DFT results

r2SCAN ΔSCF run on zinc-blende SiGe (F-43m), B on Si's site next to Sb on Si's site, an ordered alloy, charge 0, atom: Sb with 4 Ge at 2.61 to 2.64 Å, part of the defect (remark: such values missed their lab check, which had only other elements; one k-point can split like atoms by about 0.3 eV) finished: Sb 3d core-level shift with respect to Sb_Si in the +1 charge state = -0.32 eV, Sb 3d BE shift due to initial-state effects, relative to the Sb-on-Si defect at q = +1 = -0.32 eV, final-state relaxation contribution to the Sb 3d BE shift (reference: Sb on the Si sublattice at charge +1) = 0.00 eV